{"compound": "HfPtSi", "space_group": "F-43m", "method": "GGA-PBE", "hole effective mass (harmonic mean over directions) [m₀]": 0.417, "Hill-averaged shear modulus G_H [GPa]": 65.82, "VRH-averaged elastic modulus E [GPa]": 174.1, "C11 [GPa]": 227.6, "C12 [GPa]": 130.7}
{"compound": "Mg2SnZn2O5", "space_group": "R3m", "method": "MACE-MPA-0 (machine-learned potential)", "formation enthalpy [eV per atom]": -1.91}
{"compound": "GaAl2As3", "space_group": "P3m1", "system": "biaxially strained by +1.2% in the (0001) plane", "method": "GGA-PBEsol", "atomic volume [Å³/atom]": 23.4}
{"compound": "dolomite-type SrB2SnO6", "space_group": "R-3", "system": "biaxially strained by +2% in the (0001) plane", "method": "GGA-PBE", "calculated band gap [eV]": 3.47}